C (space group R-3m), +0.8% biaxial strain in the (0001) plane by rev-vdW-DF2 → strain perpendicular to the (0001) plane 0.196 %
YbC6 (space group P63/mmc), -0.75% biaxial strain in the (0001) plane by DFT (PBEsol) → strain perpendicular to the (0001) plane 0.596 %